Simulation summary

With AM05, we obtain for aluminum zirconium titanium oxide (Al₄ZrTi₂O₁₂) [#148] (remark: doubtful: it includes the strain energy of another functional's geometry) a mixing energy relative to Al₄Ti₃O₁₂ and Al₄Zr₃O₁₂ in the R-3 structure of -26.37 meV per atom.